CS2 (P4_2/mnm), at 4 GPa
functional: HSE06+D3
calculated band-gap energy: 2.93 eV